First-principles data

crystal; symmetry; system; theory; energy in LDA above the mixture of its competing phases [meV per atom]
HfMnB4; Pbam; compare: mixture; LDA against the same mixture relaxed again; 4
PdTi₂Hf₂; I4/mmm; compare: mixture; LDA against the same mixture relaxed again; 34
K2BaTe2; P-3m1; compare: mixture; LDA against the same mixture; 43
Os₂Ta; I4₁/amd; compare: mixture; LDA against the same mixture relaxed again; 9
Ni₂Mn; I4/mmm; compare: mixture; LDA against the same mixture relaxed again; 9
CoFe₄Nb₂Zr; R3m; compare: mixture; LDA against the same mixture relaxed again; -88
Cu₂Mn; Pbcm; compare: mixture; LDA against the same mixture relaxed again; -35
Au₂CoFe; P4/mmm; compare: mixture; LDA against the same mixture relaxed again; 223